First-principles data

Task: estimate the B2GP-PLYP-D3(BJ)//ωB97X-D3(BJ) result for gaseous CrCp(CO)(NO)⁺ (doublet, cation of: carbonyl(cyclopentadienyl)(nitrosyl)chromium) (remark: the quartet is spin-contaminated, so the true gap may differ much; a ground state's spin is unsure).
Answer: relative electronic energy of the quartet state (doublet = 0) -0.03 eV

Q: What does ωB97M-V//ωB97X-D3(BJ) give for gaseous CoCp(CO)(NMe3)⁺ (doublet, cation of: carbonyl(cyclopentadienyl)(trimethylamine)cobalt)?
A: The relative electronic energy of the quartet state (doublet = 0) is 0.46 eV.

Task: estimate the B2GP-PLYP-D3(BJ)//ωB97X-D3(BJ) result for gaseous CoCp(CO)(py)⁻ (doublet, anion of: carbonyl(cyclopentadienyl)(pyridine)cobalt).
Answer: relative electronic energy of the quartet state (doublet = 0) 0.15 eV